Simulation summary

When the reaction O-BCl2* + H2 → O-BHCl* + HCl (co-reactant's ligand exchange; following O-H* + BCl3 → O-BCl2* + HCl; the grafted B is bonded to one O of the surface) on (101) surface of α-cristobalite SiO2 with 4.9 Q³ silanols per nm² (lateral cell size 1.63 nm²) is calculated with r²SCAN+rVV10 (remark: this method missed its lab check on barriers), the energy barrier relative to the adsorbed reactants is 1.59 eV, the relative energy of the TS (separated reactants = 0) is 1.51 eV, the back-reaction barrier from the surface-bound products is 1.26 eV and the overall ΔE‡ including the desorption step (greatest rise from any state to any that follows it) is 1.59 eV.
We ran ωB97M-V//r²SCAN+rVV10 on the reaction H(g) + NH2* → NH* + H2(g) (abstraction by a radical) at a surface C atom at a step's edge on H-precovered 4H-SiC(0001) surface with bilayer steps, bare only where the reaction needs open sites (H* on an C next to the site, 2.62 nm² cell) (remark: r2SCAN+rVV10 missed its lab check on barriers) and found that its activation barrier relative to the adsorbed state is 0.27 eV, its saddle-point energy relative to the separated reactants is 0.30 eV, its reverse barrier height with respect to the products in their adsorbed state is 0.88 eV and its Ea,overall incl. desorption (largest energy increase from any state to a later one) is 0.30 eV.
We ran RPBE//r²SCAN+rVV10 on the ligand transfer F* + Ga(NMe2)3 → NMe2* + GaF(NMe2)2, which hands NMe2 to a top Al atom (originally bonded to 2 O and 2 F) on F-terminated α-Al2O3(0001) (10.2 F/nm²) (A = 1.37 nm² per surface cell) (remark: r2SCAN+rVV10 missed its lab check on barriers; a higher saddle may lie on the way; a lower path may exist; the saddle may be that of another motion; the starting site has a lower form) and found that its activation barrier relative to the adsorbed state is 1.12 eV, its transition-state energy vs. reactants at infinite separation is 0.98 eV, its energy barrier of the back reaction from the adsorbed products is 1.20 eV and its Ea,overall (largest rise from any state to a later one, incl. desorption) is 1.12 eV.
We ran r²SCAN+rVV10 on the etch step HBr(g) → Br (on 2 Zn) + H (on 1 O), with the surface's O-Zn formed, and F-Zn and O-Zn parted (HBr splitting its H-Br bond, starting over Zn and O) on fluorinated ZnO(10-10) (wurtzite) with an F coverage of 11.9 nm⁻² (1.34 nm² slab model) (remark: not checked against measurements; no saddle was found; the barrier from the intact adsorbed state is unknown; the surface is metastable, as it has a lower form) and found that its ΔE‡ relative to the initial state of the path is 0.00 eV.
When the etch step (*Ge)2(*GeBr)GeBr + H2O(g) → (*Ge)2(*GeBr)Ge(OH) + HBr(g) (H2O replacing Br) on Br/Ge(100)-(2×1) with Br-Ge-Ge-Br dimers (1.28 nm² slab model) is calculated with RPBE//r²SCAN+rVV10 (remark: r2SCAN+rVV10 missed its lab check on barriers), the activation barrier relative to the adsorbed reactants is 1.08 eV, the relative TS energy (separated reactants = 0) is 1.25 eV, the energy barrier for the back reaction from the adsorbed product complex is 0.72 eV and the effective activation energy Ea,eff (largest rise from any state to any subsequent state, desorption included) is 1.25 eV.
We ran ωB97M-V//r²SCAN+rVV10 on the ligand transfer F* + HI → I* + HF, which hands I to a top Li atom (originally bonded to 5 F) on LiF(100) surface (A = 1.18 nm² per surface cell) (remark: r2SCAN+rVV10 missed its lab check on barriers; no saddle was found; the ligand ends on another atom) and found that its activation barrier relative to the adsorbed state is 0.59 eV.
When the etch step CH3Cl(g) → CH3 (on 1 O) + Cl (on 2 Zr) (CH3Cl breaking its C-Cl bond) on bare monoclinic ZrO2(001) (1.07 nm² cell) is calculated with ωB97M-V//r²SCAN+rVV10 (remark: not checked against measurements; the surface is metastable, as it has a lower form), the activation barrier relative to the adsorbed state is 1.98 eV, the transition-state energy vs. reactants at infinite separation is 1.10 eV and the Eb,rev is 3.18 eV.
We ran ωB97M-V//r²SCAN+rVV10 on the ligand transfer F* + Al(CH3)3 → CH3* + AlF(CH3)2, which hands CH3 to a top Sc atom (originally bonded to 6 F) on ScF3(100) surface at a six-coordinate site (A = 1.62 nm² per surface cell) (remark: r2SCAN+rVV10 missed its lab check on barriers; a higher saddle may lie on the way; a lower path may exist) and found that its activation barrier relative to the adsorbed state is 0.53 eV, its transition-state energy vs. reactants at infinite separation is -1.38 eV, its energy barrier of the back reaction from the adsorbed products is 0.62 eV and its Ea,overall (largest rise from any state to a later one, incl. desorption) is 2.49 eV.